{"formula": "Nb4Al", "sg": "Fmmm", "case": "+1.5% uniaxial strain along [001]", "xc": "SCAN+rVV10", "calculated electronic band gap [eV]": 0.00}